crystal, theory, net magnetic moment μ [μB per atom]
β-triniobium octabromide, PBE+D3, 0.00